crystal, symmetry, case, theory, remark, result, experiment
tetragonal YPd3Ge, P4mm, biaxially strained by +3% in the (001) plane, PBE, -, density of electronic states g(E) within roughly 0.2 eV on either side of the Fermi level 0.580 states/eV per atom; ΔE vs. the undeformed cell 9.862 meV atom⁻¹; average in-plane stress (tensile positive) 2.688 GPa, -
rhombohedral VTaGe2, R-3m, lattice parameters set to VTaSi2 values, PBE, -, mean nearest-neighbour distance 2.484 Å; ⟨d⟩ from the Ge site to its 6 NNs 2.515 Å, -
SnGe4STe4, R3m, +0.75% biaxial strain in the (11-20) plane, rev-vdW-DF2, doubtful, hole effective mass mh* harmonically averaged over directions 0.213 m_0, -
rhombohedral YSc3InN5, R3m, -, PBE, -, ΔHf -1.4 eV per atom, -
monoclinic Hf2CoPtSi4, Pm, biaxially strained by +3% in the (001) plane, LDA, -, distance from Hf to its farthest first-shell neighbor 3.195 Å; perpendicular strain ε⊥ along the (001) normal -2.614 %, -
marshite (CuI), -, "-2.25% biaxial strain parallel to (111), zero out-of-plane strain", PBEsol+D3, -, hole effective mass mh* harmonically averaged over directions 0.415 m_0; ΔE vs. the undeformed cell 11.08 meV atom⁻¹; average in-plane stress (tensile positive) -3.293 GPa, "unstrained CuI (F-43m): hole mass = 1.4 m_e (from emission band temperature shift, exciton-electron collision emission)"
Al3PAs2, P3m1, -, PBE, -, "softest optical mode frequency at q = 0 (negative if unstable) 68.43 cm^-1; orientationally averaged electronic relative permittivity εr,∞ 9.027; orientationally averaged refractive index in the long-wavelength limit 3.005; ne − no -0.002", -
ReO3-type AlF3, -, -, PBE, -, G_Hill 75.28 GPa; Young's modulus E in the Hill approximation 187.3 GPa; second-order elastic constant C11 289.3 GPa; second-order elastic constant C12 38.38 GPa; second-order elastic constant C44 52.79 GPa, -
Rb5Hg3, P3m1, -, PBEsol, -, calculated energy band gap 0.0 eV, -
B2 CoAl, -, -, PW91, -, density of electronic states g(E) within roughly 0.2 eV on either side of the Fermi level 0.429 states/eV per atom; ⟨vF⟩ 2.809 10⁵ m/s, -
trigonal HfMo3N4, P-3m1, strained +6.75% in shear between [1-100] and [0001], PW91, -, density of electronic states g(E) within roughly 0.2 eV on either side of the Fermi level 0.374 states/eV per atom, -
triclinic Na3Cr4Co5O16, P1, -, PBE+U, -, volume 11 Å^3/atom, -
cubic NaTaO3, -, at a pressure of 4 GPa, LDA+SOC, doubtful, hole effective mass mh* harmonically averaged over directions 1.579 m_0, -
3R-NbS2, R3m, -, LDA (VWN), -, density of electronic states g(E) within roughly 0.2 eV on either side of the Fermi level 0.858 states/eV per atom; ⟨vF⟩ 2.555 10⁵ m/s, -
tetragonal SrCaTi2O6, I-42m, biaxially strained by -1.6% in the (001) plane, PBEsol, doubtful, hole effective mass mh* harmonically averaged over directions 1.039 m_0, -
tetragonal Co2NiSi6, I4/mmm, biaxially strained by -1.2% in the (001) plane, PBEsol, -, density of electronic states g(E) within roughly 0.2 eV on either side of the Fermi level 0.245 states/eV per atom; ΔE vs. the undeformed cell 2.752 meV atom⁻¹; average in-plane stress (tensile positive) -2.800 GPa, -